DFT results

monoclinic hafnium(IV) oxide (space group P2₁/c), interstitial boron atom, total magnetic moment 1 μB for q = -2 and 0 μB for q = -3, metastable configuration at q = -2
functional: r²SCAN
remark: one charge is never the lowest (negative U); such energies were too low in their lab check
vertical photoionization energy for electron emission from charge state -3: 1.70 eV